DFT results

When the capture of a free electron by vapor-phase ReO2(OH) with dissociation to ReO2⁻ + OH is calculated with r2SCAN-D4//ωB97X-D3(BJ) (remark: not checked against measurements), the thermochemical threshold energy at 0 K is 2.89 eV.

We ran CCSD(T)//ωB97X-D3(BJ) on the gas-phase dissociative ionization e⁻ + PH2(OEt) → PH2 + OEt⁺ (rearranged) + 2 e⁻ (remark: not checked against measurements) and found that its thermochemical threshold energy at 0 K is 9.70 eV.